[PBEsol] D03 Fe3Si, silicon-site antimony (Sb_Si), substituted fraction x = 1/8: lattice constant a = 5.576 Å, mean distance from the doped site to its 8 nearest neighbours = 2.496 Å, change in volume per atom = 2.663 %
[r2SCAN] Zn2Co2Cr (I4/mmm), neutral chromium-on-zinc antisite defect (Cr_Zn), 25-site supercell, all Δμ = 0 relative to the elemental phases (remark: doubtful: the cells may be in different spin or electronic states, so their differences needn't come from the stated change): defect formation energy = 0.34 eV
[HSE12s] GaNi5Ir2 (Fmmm), (110) facet, 4.2 Å thick film: net moment = 0.92 μB per atom
[HSE06] Zn2Ag2Au3 (C2/m), zinc-site magnesium (Mg_Zn), substituted fraction x = 1/8 (remark: doubtful: it includes the strain energy of another functional's geometry): substitution energy = -0.70 eV
[HSE06] ZnRu2W (Fm-3m), (110) facet, 6.4 Å thick film (remark: doubtful): density of states within about 0.2 eV of the Fermi level = 0.704 states/eV per atom
[r2SCAN] Cu2PdLa5 (Fmmm), palladium-site gold (Au_Pd), substituted fraction x = 1/4: density of states within about 0.4 eV of the Fermi level = 1.156 states/eV per atom
[HSE06] MoAl2Sr3O9 (P-3m1), neutral strontium vacancy (V_Sr) (site 2 of 2), 45-site supercell, all Δμ = 0 relative to the elemental phases (remark: doubtful: it includes the strain energy of another functional's geometry): defect formation energy = 9.36 eV
[HSE06] Ba2Au4Sn3Sb (C222), In substituting for Au (site 1 of 3), 1 in 12 (remark: doubtful): substitution energy = 0.05 eV
[r2SCAN] Ga4Zn2Rh8MgLi (I4/mmm): density = 9.793 g/cm³, mean distance to the nearest neighbour = 2.583 Å, lattice constant a = 5.976 Å, lattice constant c = 12.01 Å, mean distance from Mg to its 8 nearest neighbours = 2.625 Å, mean distance from Li to its 8 nearest neighbours = 2.575 Å
[HSE06] PtHfGe (Pnma), (001) facet, 7.6 Å thick film: work function = 3.56 eV
[PBEsol] Al2Pt3Mg3 (P63/mcm), neutral platinum interstitial (Pt_i), cell size N_atoms = 32: density of states within about 0.4 eV of the Fermi level = 0.355 states/eV per atom
[HSE06+D3(BJ)] Ga6Te3Se2S (Cm), neutral Se vacancy (site 2 of 2), 36-atom cell: computed widest gap near the Fermi level = 0.671 eV, computed gap between filled and empty levels = 0.671 eV
[r2SCAN+D3(BJ)] SrMg6Au4 (P-6m2), neutral O interstitial, 33-atom cell: density of states within about 0.4 eV of the Fermi level = 0.372 states/eV per atom
[SCAN+rVV10] HfCaN2 (R-3m) (remark: doubtful: it includes the strain energy of another functional's geometry): energy of formation = -1.92 eV per atom
[PBEsol] NiCs4O4 (C2/m): net moment = 0.22 μB per atom
[HSE06] Ni3Co3W2 (R32) (remark: doubtful: it includes the strain energy of another functional's geometry): energy of formation = 0.37 eV per atom